Simulation summary

WGaAl4 (P6322) was studied in r2SCAN, where its field gradient Vzz (W) equals 8.01 ×10²¹ V/m², its field gradient's asymmetry (W) equals 0.00, its field gradient Vzz (Ga) equals 3.25 ×10²¹ V/m², its field gradient's asymmetry (Ga) equals 0.00, its quadrupole coupling size (Ga) equals 13.4 MHz and its highest NQR line (Ga) equals 6.71 MHz.

Ca2ScZrBi4 (P2/m) was studied in r2SCAN+rVV10, where its volume equals 29.8 Å³/atom.

Within r2SCAN+rVV10, C9H5AsS2 (P21/c) is found to have an electrons per atom (filled shells, C 2p) of 3.1, a band centre from the valence band top (filled shells, C 2p) of -5.92 eV, an electrons per atom (filled shells, H 1s) of 0.7, a band centre from the valence band top (filled shells, H 1s) of -7.04 eV, an electrons per atom (filled shells, As 4s) of 1.6 and a band centre from the valence band top (filled shells, As 4s) of -9.40 eV.

Ti₂SbS₆ (C2/m) was studied in r2SCAN+rVV10, where its volume equals 21.2 Å³/atom.